First-principles data

Crystal	Case	Functional	Remark	Formation energy per atom relative to the bulk metal [eV]	Energy released per atom on forming the adsorbed cluster from free gas-phase atoms (positive if exothermic) [eV]	E_frag (2 + 2 atoms, fragments adsorbed) [eV]
4-atom Pd cluster on CH₃-terminated Si(111), with one CH₃ per top-layer Si atom	most stable structure located, not reacted with the substrate	PBEsol	the same calculation in r2SCAN+rVV10 missed its lab check; a much lower form may have been missed; rests on an intact structure that is metastable against reacting with the surface; a cluster reacted with the surface in this method; the flat form isn't level	2.20	2.25	0.51